Y₂CoReCSi₂ [Cm]
functional: PBEsol
DOS within ~0.2 eV of EF: 0.423 states/eV per atom